Calculated properties

When BaPoTeO6 [P-6c2] is calculated with DFT (r2SCAN), the volume is 17 Å³ per atom.